r2SCAN+rVV10 gives Rb2PbF6 in P-3m1 a magnetic moment per atom of 0.00 μ_B/atom. r2SCAN meta-GGA predicts that IrBi2 in Pnnm has a magnetic moment per atom of 0.00 μ_B/atom. r2SCAN meta-GGA predicts that Li2SrSi2 in I4/mmm has a magnetic moment per atom of 0.00 μ_B/atom. r2SCAN+rVV10 predicts that Ni3TlGeS2 in R-3m (remark: the magnetic order is undecided) has a magnetic moment per atom of 0.06 μ_B/atom. DFT (PBE) gives CsMoO2F3 in Imma a magnetic moment per atom of 0.00 μ_B/atom. DFT (PBE) gives Cs2Be3S4 in Ibam a magnetic moment per atom of 0.00 μ_B/atom. r2SCAN meta-GGA gives Rb3LaF6 in R3 a magnetic moment per atom of 0.00 μ_B/atom. DFT (PBE) predicts that Mn2FePt in P4/mmm has a magnetic moment per atom of 0.44 μ_B/atom. r2SCAN meta-GGA gives NaAg3O2 in Ibam a magnetic moment per atom of 0.00 μ_B/atom. r2SCAN+rVV10 gives Mn2SbF in P4/mmm a magnetic moment per atom of 0.00 μ_B/atom. DFT (PBE) predicts that HfB in R-3m has a magnetic moment per atom of 0.00 μ_B/atom. r2SCAN meta-GGA gives NaBi3O4Cl2 in Amm2 a magnetic moment per atom of 0.00 μ_B/atom. r2SCAN+rVV10 gives K2NaP in P6_3/mmc a magnetic moment per atom of 0.00 μ_B/atom. r2SCAN+rVV10 gives Cs2MgHgF6 in P4/mmm a magnetic moment per atom of 0.00 μ_B/atom. r2SCAN+rVV10 predicts that RbCr2HTe2 in P4/mmm has a magnetic moment per atom of 0.00 μ_B/atom. r2SCAN meta-GGA predicts that MgPt3B in P-62m has a magnetic moment per atom of 0.00 μ_B/atom. r2SCAN+rVV10 predicts that Na2PdBr6 in P-31m has a magnetic moment per atom of 0.00 μ_B/atom. r2SCAN meta-GGA gives CsPbF3 in P2_13 a magnetic moment per atom of 0.00 μ_B/atom. r2SCAN meta-GGA gives BaSrCa2Te4 in P4/nmm a magnetic moment per atom of 0.00 μ_B/atom. r2SCAN meta-GGA gives c-Zr3N4 a magnetic moment per atom of 0.00 μ_B/atom. r2SCAN meta-GGA gives Cs2Au2SeS in Amm2 a magnetic moment per atom of 0.00 μ_B/atom. r2SCAN+rVV10 gives H2SeO3 in P-1 a magnetic moment per atom of 0.00 μ_B/atom. r2SCAN+rVV10 gives KBiHfS4 in Cm a magnetic moment per atom of 0.00 μ_B/atom. DFT (PBE) gives HoAu3 in C2/m (remark: 4f moments left out) a magnetic moment per atom of 0.00 μ_B/atom. r2SCANh predicts that MgZnBe2Se4 in I-42m has a magnetic moment per atom of 0.00 μ_B/atom. r2SCAN+U gives Cs2K2Ti3F12 in R-3m (remark: the magnetic order is undecided) a magnetic moment per atom of 0.21 μ_B/atom. r2SCAN meta-GGA gives SrIr2Sb2 in I4/mmm a magnetic moment per atom of 0.00 μ_B/atom. r2SCAN+U predicts that Ba6Mo2Tc3O18 in R-3m (remark: the magnetic order is undecided) has a magnetic moment per atom of 0.10 μ_B/atom. r2SCAN+rVV10 gives Cs2CeI4Br2 in I4/mmm a magnetic moment per atom of 0.00 μ_B/atom. r2SCAN+rVV10 predicts that (SCl3)(ICl4) in Cm has a magnetic moment per atom of 0.00 μ_B/atom. r2SCAN+rVV10 predicts that K2PtSb in Cmcm has a magnetic moment per atom of 0.12 μ_B/atom. DFT (PBE) gives Hf4Os3Ir2Sb4 in P-43m a magnetic moment per atom of 0.00 μ_B/atom.